At the DFT-LDA level, Ag5Zn2Ga4 in C2/m (remark: doubtful: it includes the strain energy of another functional's geometry) shows an enthalpy of formation of 0.01 eV per atom.
According to HSE, the neutral B interstitial (B_i) in Hf2Nb2CN3 in P2/m (vs. pure elements, 32 atoms/cell) (remark: doubtful: it includes the strain energy of another functional's geometry) has a ΔEf of 2.78 eV.
According to optB88-vdW, a Zr dopant on a La site (ZrLa) in double perovskite NaLaFeWO6 (1 out of 4) (remark: doubtful: it includes the strain energy of another functional's geometry) has a substitution energy E_sub of 1.55 eV.
According to PET-OMat-S (machine-learned potential), YScSi3Ge3 in C2/m has a V/N of 18.9 Å³ per atom.
According to TASK, SrGaAlSe4 in P4/nbm has a directionally averaged hole effective mass (harmonic mean) of 0.787 m_0.
According to rev-vdW-DF2, Sb substituting for As in GeAs2Te4 in R-3m (1 in 8) has a substitution energy E_sub of -0.20 eV.
According to SOGGA, a neutral Cu vacancy (next to 1 Al, 4 Cu and 4 Ti) in TiCu2Al in P4mm (48-atom cell) has a DOS within ~0.4 eV of EF of 0.493 states/eV per atom.
According to r²SCAN+rVV10, the (100) surface of Ti2Co2Cu in P4/mbm (film thickness 13.3 Å) has a work function of 3.92 eV.
At the GGA-PBEsol level, a neutral Si vacancy (VSi) in ordered Ni2Ge0.5Si0.5 in P4mm (24 atoms/cell) shows a DOS within ~0.4 eV of EF of 0.609 states/eV per atom.
At the DD-RSH-CAM level, a Hf dopant on a W site (HfW) in scheelite-type barium tungstate in I41/a (1 out of 4) (remark: doubtful) shows a computed widest band gap in the vicinity of the Fermi level of 4.038 eV.
According to r²SCAN+D3(BJ), La4In2O in I4/mmm has a DOS within ~0.2 eV of EF of 0.601 states/eV per atom.
At the HSE level, a W dopant on a Mo site (WMo) (site 1 of 4) in TaMo3 in P4/mmm (1 out of 24) shows a DOS within ~0.4 eV of EF of 0.402 states/eV per atom.
According to r²SCAN, a neutral Si vacancy (VSi) (site 2 of 8) in TiPt4Pd3Si8 in Pm (32 atoms/cell) has an average displacement of first-nearest-neighbor atoms away from the defect site of 0.005 angstrom and a largest atomic shift in the host crystal of 0.109 angstrom.
According to rVV10, the (100) surface of CaRhSiN in P4/nmm (film thickness 5.8 Å) has a computed Eg of 0.00 eV.
According to r²SCAN, a Mn dopant on a Si site (MnSi) in C40 molybdenum disilicide (1 out of 18) has a substitution energy E_sub of 0.61 eV.
At the GGA-PBEsol level, the (100) surface of SrCa2Zn2 in Cmmm (4.4 Å film) shows a surface energy of 0.65 J/m2.
At the r²SCAN level, the (010) surface of Ti2CoNiSi2 in Pmc21 (film thickness 13.8 Å) shows a DOS within ~0.2 eV of EF of 0.726 states/eV per atom.
At the SCAN level, H2MgHgO2F2 in Pm shows a computed Eg of 1.88 eV.
According to HSE, the (100) surface of Ni8Cu3 in C2/m (film thickness 11.3 Å) has a computed Eg of 0.00 eV.
According to MS-B86bl, the neutral O interstitial (O_i) in SrScPd2Al in I-4m2 (vs. pure elements, 25 atoms/cell) (remark: doubtful: it includes the strain energy of another functional's geometry) has a ΔEf of -3.25 eV.
According to optB88-vdW, a Cs dopant on a K site (CsK) (site 3 of 3) in K3NaZn2Sn2 in Pm (1 out of 12) has a computed widest band gap in the vicinity of the Fermi level of 0.269 eV and a computed energy separation between the highest filled and lowest empty states of 0.269 eV.
According to GGA-PBEsol, a neutral Ge vacancy (VGe) (9-fold site) in Ca3Pt2Ge3 in P21/m (32 atoms/cell) has a DOS within ~0.4 eV of EF of 0.505 states/eV per atom.
According to r²SCAN, neutral antisite La on the Na sublattice (LaNa) (site 2 of 2) in Na2LaBiTe4 in P2/m (vs. pure elements, 32 atoms/cell) (remark: doubtful) has a ΔEf of -0.38 eV.
At the DD-RSH-CAM level, neutral antisite Co on the Nb sublattice (CoNb) in NbCoTe2 in P3m1 (36 atoms/cell) (remark: doubtful: the run may have ended in a false, metastable or unconverged electronic or spin state) shows a computed widest band gap in the vicinity of the Fermi level of 0.228 eV, a net magnetic moment of the simulation cell (spin only) of 4 Bohr magnetons and a highest spin moment of any atom of 2.105 Bohr magnetons.